First-principles data

Task: estimate the r2SCAN result for AlSi31O64 (space group C2) (remark: the magnetic order is undecided).
Answer: largest atom-resolved magnetic moment 0.15 μ_B, magnetisation μ0M 0.01 T and min(E_non-FM) − EFM 26 meV per magnetic atom

Task: estimate the r2SCAN result for the (110) surface of Sr2NiGe3 (space group Fmmm) (no spin).
Answer: surface energy 0.85 J m⁻²

Task: estimate the r2SCAN result for a (100)-oriented surface of ScSe3Tl3 (space group No. 11).
Answer: surface energy 0.13 J m⁻²

Task: estimate the LDA result for InO2Pb (space group No. 166).
Answer: formation enthalpy -1.43 eV/atom

Task: estimate the HSE06 with spin-orbit coupling where it matters, averaged at 300 K, over all directions result for CdCu2S2SnTe2 (space group No. 5) (carriers: holes).
Answer: average hole effective mass (HSE06) 0.73 m₀

Task: estimate the vdW-DF3-opt2 result for 1T-NbTe2.
Answer: formation enthalpy -0.42 eV/atom

Q: What does r2SCAN give for Hf2NZr (space group No. 15)?
A: The total magnetic moment per atom is 0.00 μB per atom.

Task: estimate the G0W0@r²SCAN result for As2CaO6 (space group No. 162) (start: r²SCAN).
Answer: smallest direct quasiparticle gap from G0W0 on top of r2SCAN 7.16 eV and smallest vertical gap minus band gap by single-shot GW on r2SCAN orbitals 0.34 eV

Task: estimate the r²SCAN+rVV10 result for a (321)-oriented surface of full-Heusler AuBiSr2.
Answer: surface energy 0.71 J m⁻²

Task: estimate the r2SCAN result for a (211)-oriented surface of AuInZr6 (space group No. 200).
Answer: E_vac − EF 3.68 eV

Task: estimate the r2SCAN result for a (10-10)-oriented surface of Nb3S4 (space group No. 176).
Answer: Ead of H using r²SCAN -1.06 eV

Q: What does r2SCAN give for the O_i defect in Hf3N2Sc (space group No. 164)?
A: The binding energy for single-O insertion is 5.87 eV, the ΔV_rel(O_i) is -3.0 Å^3 and the change in total magnetization of the cell upon insertion of one O atom is 2.37 μ_B.